Calculated properties

Compound & Symmetry & System & Theory & Remark & Result \\
\hline
F⁻ attack on a Sc(OH)2(H2O)-NHSc(OH)2(H2O) cluster representing ScN with Sc–N bond rupture in aqueous medium & - & 3 additional explicit waters, etchant concentration 1 mol/L, via initial coordination of the entering group to the metal & ωB97M-V/SMD//B3LYP-D4 & this method missed its lab check; the metal has fewer neighbors than in many solids, so may react far more easily than its film; the metal may hold too few waters; ωB97M-V's barriers on metals are below measured ones; forms with a further bridge, which can be much lower, were left out & gas-phase electronic contribution to the activation free energy at 25 °C 61.1 kJ mol⁻¹; ΔΔG‡_solv (continuum model, 25 °C) -11.6 kJ mol⁻¹; ZPE correction to the activation free energy at 25 °C -3.9 kJ mol⁻¹; thermal enthalpy correction to ΔG‡ (excluding ZPE) at 25 °C -2.6 kJ mol⁻¹; entropic contribution (−TΔS‡) to the Gibbs free energy of activation at 25 °C 4.0 kJ mol⁻¹ \\
polar orthorhombic (Pca21) ZrO2 with Sr on 3.12% of the cation sites and compensating vacancies on 1.56% of the O sites & - & (111) film at -2% biaxial strain, one quasi-random Zr31SrO63 cell, uniform polarization reversal through the tetragonal structure & r2SCAN+rVV10 & this method missed its lab check; real films switch at far lower fields & intrinsic coercive field from the maximum slope of the switching path, forward 8.1 MV/cm; intrinsic coercive field from max. dE/dP along the path, backward switching 5.7 MV/cm \\
AlN(10-10) with adsorbed NH2 (one per top Al) and H (one per top N) & - & reaction N-AlCl2* + H → N-AlCl* + HCl (ligand's removal by a hydrogen atom; following N-H* + AlCl3 → N-AlCl2* + HCl; the grafted Al is bonded to one N and two NH2 of the surface), 0.93 nm² surface cell & RPBE//r2SCAN+rVV10 & not checked against measurements & activation barrier relative to the adsorbed state 0.38 eV; transition-state energy relative to the separated reactants 0.51 eV; barrier for the back reaction of the adsorbed products 0.19 eV; energetic span δE, max(Ej − Ei) with state j after state i, desorption included 0.51 eV \\
oxygen-deficient Lu-doped rutile TiO2 (2 Ti-site Lu and 1 O vacancy in 8 f.u.) & - & most stable configuration found, fully relaxed cell, orthorhombic Imm2, parent rutile axes with a ≤ b & DFT-PBEsol & the same calculation in r2SCAN+rVV10 missed its lab check; undoped rutile TiO2 comes out much too soft & a-axis soft-mode frequency 216 cm⁻¹; frequency of the soft mode polarized along b 216 cm⁻¹; soft-mode frequency (E ∥ c) 125 cm⁻¹; relative weight of the soft mode in the phonon part of the permittivity (E ∥ a) 0.27; soft-mode share of the b-axis lattice permittivity 0.27; fractional soft-mode contribution to ε_ion along c 0.15 \\
Ru & P63/mmc, No. 194 & under [2-1-10] uniaxial compressive stress & DFT-r2SCAN & past the first instability in r2SCAN & dilatation ΔV/V0 at an applied compressive strain of 14% -5.9 %; dilatation ΔV/V0 at an applied compressive strain of 15.3% -5.3 %; dilatation ΔV/V0 at an applied compressive strain of 16% -4.5 %; dilatation ΔV/V0 at an applied compressive strain of 16.2% -4.2 %; dilatation ΔV/V0 at an applied compressive strain of 16.5% -3.6 %; dilatation ΔV/V0 at an applied compressive strain of 17% -2.5 % \\
gaseous BClI2 & - & name: chlorodiiodoborane & B2GP-PLYP-D3(BJ)//ωB97X-D3(BJ) & not checked against measurements & adiabatic ionisation potential (AIP) for forming the rearranged cation 9.28 eV; EA (vertical) 0.55 eV; EA_ad 1.03 eV; vertical detachment energy of the anion 1.89 eV \\
amorphous InGaZnO4 of low density (4.75 g/cm³) & - & O atom (bonded to 1 Ga and 2 Zn; 3.80 Å from the defect) at interstitial H (charge +1; as a hydroxyl; nearest metals In at 2.5 Å, In at 2.5 Å, Zn at 2.6 Å, In at 2.7 Å and In at 2.7 Å) & HSE06 on r2SCAN geometries & such values missed their lab check; a learned potential made the glass & C_Q(¹⁷O) 4.42 MHz \\
cleavage of the Si–H bond in Si(SiH3)F2-H (Si cluster model) by aqueous OH⁻ & - & microsolvated by 3 extra waters, 1 mol/L etchant, associative route & DLPNO-CCSD(T)/CBS//B3LYP-D4 plus ωB97M-V/SMD solvation & this method missed its lab check & effective activation Gibbs energy at 25 °C (maximum rise above the lowest preceding minimum, reactants included) 80.2 kJ mol⁻¹; log10(k_Eyring/s⁻¹) per bond at 25 °C with 1 mol/L etchant -1.3 \\
Mo(110) surface with a 1/2 ML (2×1) oxygen overlayer in threefold sites & - & C atom (in CH3In; bonded to 3 H and In) of reacted InMe3 (split into CH3In (on Mo) and 2 × CH3 (on Mo)), θ = 0.89 nm⁻² & r2SCAN ΔSCF on r2SCAN+rVV10 geometries & its lab check passed, but had no case like this; other products may be lower & C 1s BE (vs. EF, one-point calibration to experiment) 284.05 eV \\
AlN with dual cation substitution by Zn (6.25%) and W (2.08%) in the layered-hexagonal (h-BN-type) phase, layers held planar & - & cell and ions relaxed to zero stress, single Al44Zn3WN48 SQS cell & r2SCAN+rVV10 & not checked against measurements & ΔE relative to wurtzite 205.1 meV per formula unit \\
gas-phase dissociative electron attachment e⁻ + ZrCpH → ZrH⁻ + Cp & - & - & ωB97M-V//ωB97X-D3(BJ) & not checked against measurements & reaction threshold energy from thermochemistry at 0 K 3.98 eV \\
inward diffusion of O at the Si-terminated MnP-type RhSi(011) surface & - & axes b < a < c, 1.3 O atoms/nm², from its most stable site up to 2.15 Å deep to that 2.15 to 4.3 Å deep & RPBE on rescaled rev-vdW-DF2 geometries & not checked against measurements & ZPE-uncorrected overall barrier 0.36 eV \\
amorphous phase of Al2SiO5 & - & reaction Si-O + H2O → Si-OH + H-O of one molecule with one Si-O bond, one site selected for a low-lying product, d(Si–O) = 1.61 Å, ∠Si–O–Al = 113°, attacked Si with 4 O neighbors, leaving O with 1 Si and 1 Al & r2SCAN+rVV10 & barely checked against measurements; a learned potential made the glass; other bonds change too; probably about 0.2 eV too low, to judge by coupled cluster on molecules; the search is unsure in glasses with a metal; the highest of 2 saddles; includes the molecule's move from another atom, where it may react more easily; a higher saddle may lie on the way & E_act with respect to the molecule's most favorable state next to the bond 1.99 eV \\
a vacancy of Mo in free-standing monolayer MoSi2N4 & - & - & DFT-HSE06 & not checked against measurements & E_form (neutral, bcc Mo reference) 9.01 eV \\
a-Al2O3 with W(110) top and bottom electrodes & - & Al atom (bonded to 4 O at 1.76 to 1.79 Å; 5.3 Å into the amorphous Al2O3 from the electrode's outer plane) in a stack & LAK ΔSCF on r2SCAN geometries & atoms' shifts narrowly missed their lab check; one small model of the interface; the stack has a lower, rebuilt form; the oxide's binding energies are probably too high & Al 2p BE (vs. EF, calibrated to one measured line) 75.47 eV \\
the gas-phase dissociative electron attachment e⁻ + CF3CHO → CF3CO + H⁻ & - & parent molecule: trifluoroacetaldehyde & B2GP-PLYP-D3(BJ)//ωB97X-D3(BJ) & not checked against measurements & reaction threshold energy from thermochemistry at 0 K 3.31 eV \\
amorphous oxide with a metal composition of In:Ga:Zn = 3:1:2 & - & O atom (bonded to 2 In and 1 Zn; to 3 In and 1 Zn without the defect; 2.55 Å from the defect) at an O vacancy holding one H (charge +1; as H on metal; the missing O was bonded to 1 In, 1 Ga and 2 Zn; nearest metals Ga at 1.7 Å, In at 2.2 Å, Zn at 2.9 Å, Zn at 3.0 Å and Zn at 3.0 Å) & HSE06 on r2SCAN geometries & such values missed their lab check; a learned potential made the glass; includes a lasting rearrangement of the glass; the sign means little, as η is near 1 & C_Q(¹⁷O) 4.79 MHz \\
(0001) face of beta-Si3N4 carrying 6.0 NH2 sites and 6.0 NH sites per nm² & - & band of the N-H stretch of hydrogen-bonded NH bonded to two Si (the lower in wavenumber of 2 such; one mode per cell) at the reacting site after the step N-H* + SiH2I2 → N-SiH2I* + HI, cell area 1.5 nm² & DFT-PBEsol & the product may have lower forms & d_avg of the bonds involved in the stretching mode 1.050 Å \\
Te segregated at the Σ5 (210)[001] symmetric tilt grain boundary in fcc Ag & - & one impurity atom per 0.75 nm² & DFT-r2SCAN & not checked against measurements & solute segregation energy at the as-cleaved fracture surface, no redistribution to more stable sites, relative to a substitutional site in bulk Ag (negative means attraction to the surface) -1.33 eV \\
F⁻ attack on a SiH3-SnH3 cluster representing SiGeSn with Si–Sn bond rupture in aqueous medium & - & microsolvated by 3 extra waters, 1 mol/L etchant, associative route & DLPNO-CCSD(T)/CBS//B3LYP-D4 plus ωB97M-V/SMD solvation & this method missed its lab check; the change with temperature is unreliable & log10(k_Eyring/s⁻¹) per bond at 80 °C with 1 mol/L etchant 1.3 \\
cubic SiC (3C, F-43m) with 3.12% of the carbon atoms replaced by nitrogen (1.5×10²¹ cm⁻³) & - & periodic dopants in charge state q = 0, undoped lattice parameters from r2SCAN, w/o SOC & DFT-r2SCAN & not checked against measurements & height of the Fermi level above the conduction band bottom for rigid-band doping of the pure crystal to the same free-electron density 0.643 eV; density of states at EF with the host bands unperturbed and EF shifted to give the same electron concentration 4e+21 per eV per cm³ \\
clean platinum (111) surface & - & bis(ethylbenzene)molybdenum adsorbed, 1.07 nm² supercell, gas pressure 10 Pa & transition-state theory on optB88-vdW//r2SCAN+rVV10 & not checked against measurements; a structure isn't fully relaxed; crowded by its periodic images; its electronic state is in doubt; the adsorbed molecule has a nearly broken bond & log10(equilibrium coverage) of the molecularly adsorbed species at 250 °C, as a fraction of sites and with reactions neglected 0.0 \\
gas-phase protolysis MoH2Cp2 + HCOOH → MoH2(HCOO)Cp + CpH & - & - & r2SCAN-D4//ωB97X-D3(BJ) & the same calculation in ωB97M-V missed its lab check on transition metals' reaction enthalpies; a ground state's spin is unsure & enthalpy of reaction at 298 K 135.0 kJ mol⁻¹ \\
the reaction CH2CHCO* + O* → CHCHCO* + OH* on Co(0001) & - & - & RPBE//rev-vdW-DF2 & - & reaction barrier referenced to the separately adsorbed reactants 1.09 eV \\
Ge & P63/mmc, No. 194 & Te_Ge at the (0001) I3 (T2) stacking fault, charge state 0 & r2SCAN (VASP) & the charge may not stay on the guest & Bader charge on Te at the site closest to the fault plane -0.2 e; closest tellurium–germanium contact at the position nearest the plane of the fault 2.740 Å; off-center displacement of Te at the site closest to the fault plane 0.03 Å; QTAIM charge of Te at a site remote from the fault -0.2 e; shortest nearest-neighbour distance d(Te–Ge) at a site remote from the fault 2.734 Å; off-center displacement of Te far from the fault 0.03 Å \\
cleavage of the SiCl3–SH bond in gas-phase SiCl3(SH) & - & - & PBE0-D3(BJ)//ωB97X-D3(BJ) & not checked against measurements & BDE(0 K) 3.71 eV \\
gas-phase ligand exchange Si(CH3)3(N(CH3)2) + Al(CH3)3 → Si(CH3)4 + Al(N(CH3)2)(CH3)2 & - & - & transition-state theory with Eckart tunneling on PBE0-D3(BJ)//ωB97X-D3(BJ) & not checked against measurements & log10(k∞/cm³ molecule⁻¹ s⁻¹) at 100 °C -26.4; log10(k∞/cm³ molecule⁻¹ s⁻¹) at 200 °C -24.5; log10(k∞/cm³ molecule⁻¹ s⁻¹) at 300 °C -23.2; log10(k∞/cm³ molecule⁻¹ s⁻¹) at 400 °C -22.2 \\
gaseous RuI & - & name: ruthenium monoiodide & ωB97X-D3(BJ) & - & Hirshfeld atomic charge of Ru 0.27 e; Hirshfeld atomic charge of I -0.27 e; Hirshfeld spin density on Ru 2.81; Hirshfeld spin density on I 0.19 \\
gas-phase dissociative ionization e⁻ + Ir(thd)(CO)2 → Ir(CO)2 + thd⁺ (rearranged) + 2 e⁻ & - & thd: 2,2,6,6-tetramethyl-3,5-heptanedionato & r2SCAN-D4//ωB97X-D3(BJ) & not checked against measurements & reaction threshold energy from thermochemistry at 0 K 10.87 eV \\
gaseous SnH3Me & - & name: trihydrido(methyl)tin & binary-encounter-Bethe (BEB) theory on Hartree-Fock orbitals with an ωB97M-V threshold & not checked against measurements & electron-impact ionisation rate coefficient for Maxwellian electrons at kT = 2 eV 2e-16 m³/s; electron-impact ionisation rate coefficient for Maxwellian electrons at kT = 3 eV 1.8e-15 m³/s; electron-impact ionisation rate coefficient for Maxwellian electrons at kT = 5 eV 1.2e-14 m³/s; electron-impact ionisation rate coefficient for Maxwellian electrons at kT = 10 eV 6.3e-14 m³/s \\
the gas-phase oxidative addition Ru(CO)4 + CH4 → RuH(CH3)(CO)4 & - & - & ωB97X-D3(BJ) & - & distance in the product between the formerly bonded C and H atoms 2.63 Å; C–H Mayer bond order in the product (broken bond) 0.00; newly formed Ru–C bond distance in the product 2.18 Å; Mayer's bond order for the new ruthenium-carbon bond in the reaction product 0.82; newly formed Ru–H bond distance in the product 1.63 Å; Mayer's bond order for the new ruthenium-hydrogen bond in the reaction product 0.82 \\
single Rh atom on freestanding h-BN monolayer with a 21.8° tilt grain boundary of pentagon-heptagon (5-7) pairs containing N-N bonds & - & - & r2SCAN+rVV10 & this method missed its lab check; the highest hop lies on one face, not in the crossing & penetration transition-state energy vs. free atom 0.08 eV; E_f of the penetration transition state (μ_Rh = bulk Rh) 5.87 eV; energy difference between the penetration transition state and an adatom on the pristine sheet, positive if the transition state is higher 1.08 eV \\